## ZrTi2Si2Ge (Cmmm), -0.75% uniaxial strain along [100]
PET-OMat-S (machine-learned potential) results
volume: 16.4 Å³/atom

## SrPtAs (No. 194)
PET-OMat-S (machine-learned potential) results
volume: 24.2 Å³/atom

## Y2Mn2O7 (No. 227)
vdW-DF-cx results
mean electron effective mass: 0.69 m_e

## TiSi2O6 (C222), +1% biaxial strain in the (001) plane
CHGNet 0.3.0 (machine-learned potential) results
energy relative to the unstrained cell: 0.881 meV/atom
mean in-plane stress, positive in tension: 0.857 GPa